Simulation summary

Within r2SCAN+rVV10 with HSE06 band edges, C2/m CuAl(001) on Pnnm FeAs2(101) (remark: this method failed a lab check: a barrier's change between two metals on one substrate) is found to have an electron barrier of 0.81 eV and a hole barrier of 0.51 eV. Within r2SCAN+rVV10, a film of tetragonal Zr₂Ni(101) on tetragonal copper zinc germanium selenide (101) (remark: this method failed a lab check: work of separation) is found to have a work of separation of 3.43 J/m². P6/mmm TaB2(10-11) on I-42d AgGaS2(101) was studied in r2SCAN+rVV10, where its shortest distance across equals 1.88 Å and its interface dipole equals 0.14 eV. I41/amd MoB(001) on P4mm PbTiO3(100) was studied in r2SCAN+rVV10, where its shortest distance across equals 2.09 Å and its interface dipole equals 1.04 eV.